r2SCAN gives trigonal B1 In2 N4 Sc1 [P3m1] an electron effective mass of 0.21 m_0.